Calculations on zinc-blende GaAs (space group F-43m) (at 4 GPa) with GGA-PBEsol yield a hole mass (harmonic mean over directions) of 0.106 m_e, a shear modulus (Hill average) of 44.79 GPa, a Young's modulus (Hill average) of 114.7 GPa, an elastic constant C11 of 127.1 GPa and an elastic constant C12 of 66.68 GPa. When GaAs (F-43m) at ambient pressure is measured, the shear modulus is 46.6 GPa and the Young's modulus is 117 GPa. When GaAs (zincblende, F-43m) at ambient pressure is measured, the hole mass is 0.45 m_e and the C12 is 54 GPa (298 K). When GaAs (β-ZnS type, F-43m) at ambient pressure is measured, the C11 is 118.77 GPa (single crystal, 298 K).

Calculations on BeZn2S3 (space group P3m1) with LDA yield a hole mass (harmonic mean over directions) of 0.422 m_e.

Calculations on marcasite-type OsAs₂ with GLLB-SC (remark: doubtful) yield a hole mass (harmonic mean over directions) of 1.620 m_e.

With r²SCAN+D4, we obtain for ZnSiN₂ (space group R3m) (+1.5% equibiaxial strain in (0001), other strain components zero) a hole mass (harmonic mean over directions) of 0.646 m_e, an energy relative to the unstrained cell of 6.607 meV/atom and a mean in-plane stress, positive in tension of 6.860 GPa.